LDA gives Ni2Co3 (I4/mmm, tetragonal) a magnetic moment of 1.2 μB/atom. In experiments on Co0.6Ni0.4 (alloy, Fm-3m), the saturation moment per atom is 1.33 μB. MS2 predicts that MgCdMn4Te6 (P3m1, trigonal) (remark: not the ground state) has a magnetic moment of 1.7 μB/atom. PBEsol+SOC gives FeCo4Ni (P3m1, trigonal) a magnetic moment of 1.6 μB/atom. PBEsol predicts that VCrPt4 (Pmmm, orthorhombic) (uniaxial [010] strain of +1.5%) has a magnetic moment of 0.1 μB/atom. HSE06 predicts that Pt7Ni (Fm-3m, cubic) (remark: doubtful) has a magnetic moment of 0.5 μB/atom. LDA (VWN) gives Sc2Ti3Ir (R-3m, rhombohedral) a magnetic moment of 0.2 μB/atom. r2SCAN predicts that FeMoAl (P-3m1, trigonal) (remark: not the ground state) has a magnetic moment of 0.7 μB/atom. LDA gives CrGa (Cmcm, orthorhombic) a magnetic moment of 0.3 μB/atom. PBEsol gives HfZrMn4 (F-43m, cubic) ([110] axis strained by +1%, remaining dimensions unchanged) a magnetic moment of 0.5 μB/atom. r²SCAN+rVV10 predicts that V2Mn3Al (Cmmm, orthorhombic) (uniaxial [100] strain of +0.8%) (remark: doubtful) has a magnetic moment of 0.7 μB/atom. r2SCAN predicts that BaNi3O4 (Cmmm, orthorhombic) (same cell size and shape as BaCu3O4) has a magnetic moment of 0.2 μB/atom. HSE06 predicts that LaMn2Ga2 (I4/mmm, tetragonal) (remark: not the ground state) has a magnetic moment of 1.7 μB/atom. PBEsol+SOC gives TiAlH6 (R-3) (on the lattice of CrAlH6) a magnetic moment of 0.1 μB/atom. SCAN+rVV10 predicts that VNi2Pd (P4/mmm, tetragonal) has a magnetic moment of 0.3 μB/atom. WC predicts that Gd2AsN (P4/mmm, tetragonal) has a magnetic moment of 3.5 μB/atom. HSE06 gives WCo5 (P-62m, hexagonal) (remark: doubtful: the cell isn't fully relaxed) a magnetic moment of 1.5 μB/atom. r²SCAN+rVV10 predicts that NbCo5 (Cmmm) has a magnetic moment of 1.1 μB/atom. HSE06 predicts that NaEuS2 (R-3m) has a magnetic moment of 1.5 μB/atom. PBEsol+SOC predicts that MnAu5 (P-62m) has a magnetic moment of 0.7 μB/atom. HSE06 predicts that Ba2LaRuO6 (R-3, rhombohedral) (uniaxial [0001] strain of -1%) (remark: not the ground state) has a magnetic moment of 0.3 μB/atom. HSE06 predicts that Cs2KCuF6 double perovskite ((111) in-plane biaxial strain of -2.4%, no out-of-plane cell relaxation) has a magnetic moment of 0.2 μB/atom. r2SCAN predicts that V3Hg (Pm-3n, cubic) has a magnetic moment of 0.7 μB/atom. PBEsol gives V2NbFe (P4/mmm, tetragonal) a magnetic moment of 0.1 μB/atom. LDA gives TiV2Co6Sn3 (Immm) a magnetic moment of 0.6 μB/atom.